DFT results

| Crystal | Symmetry | Case | Theory | Result |
|---|---|---|---|---|
| Rh₆RuTe₈ | P3̄m1 | - | r2SCAN+rVV10 | ρ_calc 9.27 g/cm3; energy relative to the most stable decomposition products 79 meV atom⁻¹; cohesive energy per atom 4.44 eV/atom; DOS(EF) 0.76 per eV per atom |
| Tb₃Au₃Sb₄ | I4̄3d | - | r2SCAN | enthalpy of formation -1.0 eV/atom |
| SrCa₂Sn₂O₇ | Cmc2₁ | H interstitial (Hᵢ) | the study of a defect in DD-RSH-CAM (in r2SCAN+rVV10's lattice) | depth of the hydrogen interstitial donor level below the conduction band edge, from DD-RSH-CAM 0.51 eV; defect acceptor level above the VBM (DD-RSH-CAM) 5.28 eV; min(ET − EV, EC − ET) for the deepest defect level in DD-RSH-CAM 0.51 eV; DD-RSH-CAM defect formation energy of the +1 hydrogen interstitial at the valence band edge (relative to gaseous H₂) -3.32 eV |
| LiPrO₂ | P2₁/c | (110) face | r2SCAN | surface energy 1.0 J/m2 |